First-principles data

Formula & System & Theory & Result \\
\hline
gaseous GaMe3(thf) & thf: tetrahydrofuran & PBE0-D3(BJ) & Ga-C distance (centre to ligand) 1.984 Å; Ga-O distance (centre to ligand) 2.189 Å; intrinsic atomic orbital charge on the central Ga 0.87 e; Bader charge on the central Ga 1.39 e \\
pre-reactive complex for gas-phase ligand exchange between Ga(CH$_3$)$_3$ and AlI$_3$ to form Ga(CH$_3$)$_2$I and Al(CH$_3$)I$_2$ & singlet & ωB97X-D3(BJ) & Ga-C distance (bond that the reaction breaks) 2.03 Å; Ga-C Mayer bond order (bond that the reaction breaks) 0.83; Al-I distance (bond that the reaction breaks) 2.47 Å; Al-I Mayer bond order (bond that the reaction breaks) 1.16; Ga-I distance (bond that the reaction forms) 5.34 Å; Ga-I Mayer bond order (bond that the reaction forms) 0.00 \\
gaseous Ga(CH2tBu)Cl2 & name: dichloro(neopentyl)gallium & ωB97X-D3(BJ) & Ga-C distance (center to ligand) 1.948 Å; Ga-Cl distance (center to ligand) 2.138 Å; smallest C-Ga-Cl angle 119 degrees; largest C-Ga-Cl angle 129 degrees; Cl-Ga-Cl angle 112 degrees \\
gaseous GaMe(NCO)⁺ & singlet, cation of: (isocyanato)(methyl)gallium & ωB97X-D3(BJ) & Ga-C distance (center to ligand) 1.899 Å; Ga-N distance 1.718 Å; C-Ga-N angle 180 degrees \\
gaseous Ga(tBu)2⁻ & singlet, anion of: bis(tert-butyl)gallium & ωB97X-D3(BJ) & Ga-C distance (center to ligand) 2.148 Å; C-Ga-C angle 105 degrees \\
gaseous GaMeI2 & name: diiodo(methyl)gallium & ωB97X-D3(BJ) & Ga-C distance 1.949 Å; Ga-I distance (center to ligand) 2.460 Å; smallest C-Ga-I angle 122 degrees; largest C-Ga-I angle 123 degrees; I-Ga-I angle 115 degrees \\
gaseous GaMe(OtBu)⁺ & singlet, cation of: (tert-butoxo)(methyl)gallium & ωB97X-D3(BJ) & Ga-C distance (center to ligand) 1.904 Å; Ga-O distance 1.705 Å; C-Ga-O angle 173 degrees \\
gaseous GaMe2(GeH3) & name: (germyl)dimethylgallium & ωB97X-D3(BJ) & Ga-C distance (center to ligand) 1.969 Å; Ga-Ge distance 2.432 Å; C-Ga-C angle 120 degrees; C-Ga-Ge angle 120 degrees \\
gaseous GaMe(NiPr2) & name: (diisopropylamido)(methyl)gallium & ωB97X-D3(BJ) & Ga-C distance (center to ligand) 1.996 Å; Ga-N distance 1.844 Å; C-Ga-N angle 123 degrees \\
the gas-phase protolysis Ga(CH3)3 + N2H4 → Ga(NH2NH)(CH3)2 + CH4 & - & ωB97X-D3(BJ) & Ga-C distance (reacting bond in the first reactant) 1.97 Å; Ga-C Mayer bond order (reacting bond in the first reactant) 1.03; Hirshfeld charge on the Ga in the first reactant 0.52 e; H-N distance (reacting bond in the second reactant) 1.02 Å; H-N Mayer bond order (reacting bond in the second reactant) 0.99 \\
gaseous GaMeCl & name: chloro(methyl)gallium & ωB97X-D3(BJ) & Ga-C distance 1.995 Å; Ga-Cl distance 2.177 Å; C-Ga-Cl angle 114 degrees \\
gaseous GaMe(NHMe)⁻ & singlet, anion of: methyl(methylamido)gallium & ωB97X-D3(BJ) & Ga-C distance (center to ligand) 2.097 Å; Ga-N distance 1.931 Å; C-Ga-N angle 94 degrees \\